{"compound": "amorphous InGaO_x (In/Ga = 2/1)", "system": "In atom (bonded to 5 O at 2.05 to 2.27 Å), non-defective cell, melt-quench realization 8", "method": "HSE06 on r²SCAN geometries", "remark": "such values missed their lab check, which had only other elements; a learned potential made the glass", "quadrupole coupling C_Q of ¹¹⁵In [MHz]": -196}